Formula & Space group & System & Method & Result \\
\hline
zincblende gallium arsenide & - & W(i) defect, charge +3, spin 3/2, about Td symmetry, nucleus: As with 4 Ga at 2.37 to 2.47 Å, 5.06 Å from the atom with the most spin, mean of 4 alike & HSE06 & eQV_zz/h at the ⁷⁵As nucleus 79.0 MHz; asymmetry parameter of the electric-field-gradient (EFG) tensor 0.00; site spin magnetisation (Voronoi-cell integration) 0.016 electrons; net s-electron spin within the atom's projector augmented-wave sphere 0.001 electrons; Np↑ − Np↓ in the atom's PAW sphere 0.009 electrons \\
wurtzite GaN & P63mc & As on N's site next to Li on Ga's site, charge -1, spin 1/2, about C3v symmetry, nucleus: As with 3 Ga at 2.30 Å and 1 Li at 2.39 Å, part of the defect and with the most spin & r2SCAN on HSE06 geometries & eQV_zz/h at the ⁷⁵As nucleus 166 MHz; site spin magnetisation (Voronoi-cell integration) 0.432 electrons \\